First-principles data

formula, symmetry, case, method, remark, result
[GaI(H2O)5]²⁺(aq), -, S = 0 state in an octahedral environment, B3LYP-D4/C-PCM with no outer waters, -, O–H bond length for the most positively charged H 0.975 angstrom; ZPE correction 330.8 kJ/mol; coordination number of Ga 6
Ru(0001) with a terrace Cl density of 6.0 per nm², -, "etch step *RuCl + *Cl → RuCl2(g) (the Ru is an adatom, and takes Cl from the terrace), 1.01 nm² slab cell", r2SCAN+rVV10, -, ZPVE correction to the reaction barrier -0.01 eV
scission of CH3CCH* into CH3CC* and H* on the (100) face of the δ phase of Ni2Si terminated by Ni (axes b < a < c), -, -, harmonic transition-state theory on optB88-vdW//rev-vdW-DF2, the same calculation in rev-vdW-DF2 missed its lab check on barriers, "log10 k_fwd (s⁻¹) at 200 °C 3.2; log10 k_fwd (s⁻¹) at 300 °C 5.0; log10 k_fwd (s⁻¹) at 400 °C 6.2; log10(k_rev/s⁻¹) at 300 °C, per site at unit coverages 6.9; log10 of the reaction probability per gas-surface collision at 300 °C 0.0"
β-Si3N4(0001) with 6.0 OH and 6.0 NH per nm², -, "reaction O-H* + Hf(MeCp)2Me(OMe) → O-Hf(MeCp)2(OMe)* + CH4 (Hf(MeCp)2Me(OMe) = methoxo(methyl)bis(methylcyclopentadienyl)hafnium), 1.50 nm² cell", HSE06-D3(BJ)//r2SCAN+rVV10, r2SCAN+rVV10 missed its lab check on barriers; a lower path may exist; the slab has a lower form, surface reaction barrier starting from the adsorbed state 0.92 eV; transition-state energy referenced to the reactants at infinite separation -0.26 eV
silicon, Fd-3m, "decohesion at a (111) layer of interstitial hydrogen atoms, 1 H per 4 primitive in-plane unit cells (planar density 1.95 × 10¹⁴ cm⁻²), electrically neutral cell, fracture plane between layers initially 2.36 Å apart", PBEsol on rescaled r2SCAN geometries, "not checked against measurements; may be of another magnetic state; may depend on the slab's thickness; less certain, as the guest may lift the face's reconstruction", "change in relaxed work of separation per H atom (bulk-to-surface segregation energy, negative if embrittling) -1.70 eV; relative shift of the relaxed separation work from the pure-crystal value -18.8 %; Griffith work of fracture after relaxation (both fracture surfaces together) 2.30 J/m²"
Mn at the Σ17 (530)[001] symmetrical tilt grain boundary in body-centred cubic Mo, -, areal solute density 1/0.87 nm⁻², RPBE, only its sign in r2SCAN was checked against measurements, "Δ(2γ_int) per solute atom in the Rice-Wang model, solute at its most stable site on either fracture surface (negative = embrittling) -0.45 eV"
Al(CH3) on W(110), -, slab cell with a surface area of 1.14 nm², optB88-vdW//rev-vdW-DF2, "not checked against measurements; a forced packing, past saturation", "adsorbate formation energy averaged over the layer, 11.4 nm⁻², with chemical potentials set by Al(s), CH4(g) and H2(g) -0.48 eV; adsorbate formation energy averaged over the layer, 12.3 nm⁻², with chemical potentials set by Al(s), CH4(g) and H2(g) -0.18 eV"
Ga dangling bond back-bonded to three N atoms near the interface of SiO2 on the polar faces of Al0.25Ga0.75N, -, "0.6 Å into the Al0.25Ga0.75N from interface 1, the metal face, (0001), of Al0.25Ga0.75N against SiO2, total charge 0, reaction: among the atoms of Ga• + HF, a step that breaks O-H and forms O-H", r2SCAN+rVV10, "one path at one site in one model; a more direct path may be much lower; more than one step, with one saddle converged; the reactants have a lower arrangement; not checked against measurements", forward reaction barrier 1.00 eV
Ta(CH3NCH2)(N(CH3)2) adsorbed on N-terminated ε-TaN(10-11), -, -, rev-vdW-DF2, this method missed its lab check, "formation energy relative to Ta(s), CH4(g), NH3(g) and H2(g) 1.17 eV"
perovskite superlattice with SrTiO3 and LaAlO3 layered parallel to the (001) plane, -, "repeat unit of 2 then 2 cation planes, zero applied stress, space group P4bm, axes a ≤ b of the pseudocubic cell", LDA, the same calculation in PBEsol on the r2SCAN+rVV10 structure missed its lab check, ε_∞ along a 5.44; electronic dielectric constant ε_∞ along b 5.44; clamped-ion dielectric constant in the c direction 5.21
gas-phase dissociative ionization e⁻ + EtC≡CEt → CH3CHCCCH2CH3⁺ + H + 2 e⁻, -, parent molecule: 3-hexyne, r2SCAN-D4//ωB97X-D3(BJ), -, thermochemical threshold E_th(0 K) 10.51 eV
reaction Sc(MeCp)3(g) + 3 [Al(CH3)2Cl]2(g) → Al3Sc(s) + 3 Al(CH3)Cl2(g) + 9/2 cyclo[C(CH2)CHCHCHCH](g) + 21/2 H2(g), -, -, r2SCAN+rVV10//rev-vdW-DF2, "this method missed its lab check, putting depositions too far uphill", "reaction energy from total electronic energies 17.68 eV; free energy of reaction, ΔG_r, at 200 °C and a partial pressure of 1 bar for each gas 7.36 eV; free energy of reaction, ΔG_r, at 300 °C and a partial pressure of 1 bar for each gas 5.65 eV; free energy of reaction, ΔG_r, at 400 °C and a partial pressure of 1 bar for each gas 3.93 eV"
product complex of the gas-phase ligand exchange Ni(CH2CHCH2)Cp + Si2H6 → NiHCp + CH2CHCH2SiH2SiH3, -, multiplicity: singlet, ωB97X-D3(BJ), -, "entropy minus the summed entropies of the isolated reactants, all at 1 bar and 298 K -159.0 J/(mol K); Ni–Si bond length (additional bond between the reactants) 2.21 angstrom; C–Si bond length (additional bond between the reactants) 2.97 angstrom; Mayer bond order (MBO) of the additional C–Si bond linking the reactants 0.14; net Hirshfeld charge on the first reactant moiety -0.03 e"
amorphous InGaZnO4, -, "O atom (bonded to 3 In and 1 Ga; to 2 In and 1 Ga without the defect; 3.66 Å from the defect) at interstitial H (charge -1; as a hydroxyl; nearest metals In at 2.4 Å, Zn at 2.5 Å, Ga at 2.6 Å, Zn at 2.9 Å and In at 3.0 Å)", LAK on r2SCAN geometries, "such values missed their lab check; a learned potential made the glass; the structure isn't a minimum in HSE06; it may ionize in a larger cell; metals trap two of the electrons, and in HSE06 such forms are almost never as stable as charge +1", oxygen-17 quadrupolar coupling C_Q 2.05 MHz
gas-phase ion-pair formation e⁻ + PH2(OtBu) → PH2⁻ + OtBu⁺ (rearranged) + e⁻, -, -, ωB97M-V//ωB97X-D3(BJ), not checked against measurements, thermochemical threshold E_th(0 K) 7.98 eV
clean iridium (111) surface, -, "ordered monolayer of the thiol C4H10S (R-SH → RS* + ½ H2, R = butyl)", optB88-vdW on rev-vdW-DF2 geometries, this kind of calculation missed its lab check, "surface density that minimises the energy per adsorbed molecule (3.93, 4.49 and 5.24 compared) 3.93 molecules/nm²"